tantalum niobium carbide (Ta4Nb3C7) (R-3m), Ge(C) center (site 2 of 4), x_Ge = 14.3%; DFT (r2SCAN); density of states within about 0.4 eV of the Fermi level 0.398 states/eV per atom
C2 Ge3 Sn1 (P3m1); r²SCAN+D3(BJ); density of states within about 0.4 eV of the Fermi level 0.135 states/eV per atom
hafnium tungsten ruthenium carbide (HfWRuC) (P-6m2), neutral W(i) center, supercell size: 32 atoms; hybrid DFT (HSE06); density of states within about 0.4 eV of the Fermi level 0.406 states/eV per atom
Mn2Fe2Ni3 (R3m), Re substituting for Mn (next to 6 Mn and 6 Ni), 12.5% Re; optPBE-vdW (remark: doubtful); density of states within about 0.4 eV of the Fermi level 1.492 states/eV per atom; spin polarisation near the Fermi level -13.60 %; net spin moment of the cell 38.82 μB; largest spin moment on one atom 2.575 μB
Ba-Pd-Au-Ag compound Ba6PdAu2Ag (R3), neutral Pd(i) center, supercell size: 30 atoms; hybrid DFT (HSE06); density of states within about 0.4 eV of the Fermi level 0.544 states/eV per atom
MgScPt4Si2 (Amm2); r²SCAN+D3(BJ)-ATM; density of states within about 0.4 eV of the Fermi level 0.282 states/eV per atom
scandium titanium nitride (Sc5Ti3N8) (R-3m), neutral V(N) center (next to 3 Sc and 3 Ti), supercell size: 32 atoms; HSEsol; density of states within about 0.4 eV of the Fermi level 0.221 states/eV per atom
Ba-Ga-Al compound Ba2Ga3Al (Fmmm), K(Ba) center (next to 4 Al and 8 Ga), 1 of 8 replaced; hybrid DFT (HSE06); density of states within about 0.4 eV of the Fermi level 0.465 states/eV per atom
Ti6Pt7Al16 (Fm-3m), Co substituting for Pt (site 1 of 2), 1 in 7; DFT-LDA; density of states within about 0.4 eV of the Fermi level 0.357 states/eV per atom
PtAuAgZn (P4mm); DFT-LDA; density of states within about 0.4 eV of the Fermi level 0.286 states/eV per atom
Nb-W-Mn compound Nb3WMn8 (P3m1), neutral V(Mn) center (site 3 of 4), supercell size: 36 atoms; r²SCAN+rVV10; density of states within about 0.4 eV of the Fermi level 1.278 states/eV per atom
Zr-Pd-Sn compound Zr6PdSn2 (P31m), Sb(Sn) center, 1 of 6 replaced; HISS; density of states within about 0.4 eV of the Fermi level 0.608 states/eV per atom
calcium copper arsenide (CaCu4As2) (R-3m); DFT (r2SCAN); density of states within about 0.4 eV of the Fermi level 0.196 states/eV per atom
Mg4Zr4Pd3Pt5 (Cm); hybrid DFT (HSE06); density of states within about 0.4 eV of the Fermi level 0.474 states/eV per atom; energy of mixing from MgZrPd2 and MgZrPt2 in the P63/mmc structure -17.26 meV/atom
Zr-Pt-Cu compound Zr4PtCu (P4/mmm), Al(Pt) center, 1 of 4 replaced; DFT (PBEsol); density of states within about 0.4 eV of the Fermi level 0.788 states/eV per atom
BaSrAl4 (F-43m), K substituting for Sr, 1 in 4; SG4; density of states within about 0.4 eV of the Fermi level 0.518 states/eV per atom